compound & case & functional & closest N···H contact, N of the molecule to H of an inhibitor [Å] & precursor Mo height above the top non-hydrogen atom of the undisturbed layer [Å] & net Bader charge on the adsorbed molecule [e] \\
\hline
bare W(110) & tetrakis(dimethylamido)molybdenum adsorbed on a full inhibitor layer of acetylacetone (enol) (bound by Hacac → C5H7O2* + ½ H2; 2.7 per nm²), 1.48 nm² cell & r2SCAN+rVV10 & 2.51 & 3.9 & 0.21 \\